crystal & system & theory & remark & result \\
\hline
O dangling bond (backed by one Ge) near the interface of GeO$_2$ on Ge(110) & 1.6 angstroms inside the GeO$_2$ (amorphous) from interface 1 & TASK & one site in one model; the defect moves or rebonds away from this site; a nearby site is lower; a lower state of another sort isn't counted; its rebonding leaves an atom further out short of a bond; the same calculation in HSE06 missed its lab check & E$_t$ − E$_v$ (0/-1), Ge 0.54 eV \\
an O vacancy with added 2 H near the interface of HfO2 on Ge(001) & 0.4 Å into the amorphous HfO2 from interface 1, the upper (001) face of Ge against HfO2 & r2SCAN meta-GGA & one site in one model; one charge is only metastable; the passivant doesn't stay bonded at the defect; includes a wider rearrangement of the stack; an unsure charge correction; the same calculation in HSE06 missed its lab check & E$_t$ − E$_v$ (+4/+3), Ge -0.43 eV; E$_t$ − E$_v$ (+4/+2), Ge -0.43 eV \\
interstitial O atom near the interface of an Al$_2$O$_3$ layer on Ge(001) & 0.1 Å into the amorphous Al2O3 from interface 2, the lower (001) face of Ge against Al2O3, bonded to 1 Al + 2 Ge at charge 0, bonded to 2 Ge at charge -2 & HISS & one site in one model; one charge is only metastable; includes a wider rearrangement of the stack; its rebonding leaves an atom further out short of a bond; the defect moves or rebonds away from this site; not converged with the cell's size; the same calculation in HSE06 missed its lab check & E$_t$ − E$_v$ (0/-1), Ge 2.39 eV; E$_t$ − E$_v$ (0/-2), Ge 1.54 eV \\
germanium vacancy close to the Ge(001)/SiO$_2$ interface & 3.4 Å on the Ge side of interface 1, site bonded to 4 Ge atoms & HISS & one site in one model; one charge is only metastable; not converged with the cell's size; the same calculation in HSE06 missed its lab check & E$_t$ − E$_v$ (-2/-3), Ge 0.97 eV; E$_t$ − E$_v$ (-3/-4), Ge 1.32 eV \\